Calculated properties

monoclinic InPS2Se2 (C2, #5), (100)-oriented surface, 5.9 Å film | r2SCAN meta-GGA | ionization energy 5.83 eV
tetragonal PtGaSi (P4/nmm, #129), neutral platinum on the silicon site, 24-atom cell, from the pure elements | PET-MAD-S 1.6 (machine-learned potential) | defect formation energy 0.70 eV
hexagonal ZrTa2 (P6_3/mmc, #194) | MVS | density of states within about 0.4 eV of the Fermi level 1.582 states/eV per atom
tetragonal MnCoSi2 (P4/mmm, #123), neutral cobalt on the manganese site, 32-atom cell | SOGGA | density of states within about 0.4 eV of the Fermi level 0.454 states/eV per atom
CdZn3S2Te2 (P3m1), neutral Cd vacancy, 32-atom cell, from the pure elements | r2SCAN meta-GGA (remark: doubtful) | defect formation energy 3.31 eV
tetragonal Ca2Pt3PdGe4 (P-4m2, #115), neutral calcium-site vacancy, 30-atom cell, from the pure elements | DFT (PBEsol) (remark: doubtful: it relaxed to a cell whose proportions differ from the given one's by over 8%) | defect formation energy 3.60 eV
tetragonal RuRh2Pt (I4/mmm, #139), (100)-oriented surface, 5.7 Å film | DFT (PBEsol) | work function 5.15 eV
MgPd6Ga8, (10-11) film, about 12 Å thick (on the ordered crystal's own axes) | HSE06 hybrid DFT | work function 4.45 eV
SbBO3 (P-1), sheet, 1 layer | HSE03 | calculated smallest direct gap 4.915 eV
monoclinic ordered Rb0.4Na0.6Br (C2/m, #12), (010)-oriented surface, 8.9 Å film | PET-OMat-S (machine-learned potential) | surface energy 0.19 J/m2
tetragonal Mg5LaAg4 (P4/mmm, #123), neutral lanthanum-site vacancy, 40-atom cell | DFT-LDA | density of states within about 0.4 eV of the Fermi level 0.386 states/eV per atom
orthorhombic Mg2La3Au3Sn (Amm2, #38) | MACE-MPA-0 (machine-learned potential) | lowest optical phonon at the zone centre (negative if imaginary) 50.59 cm⁻¹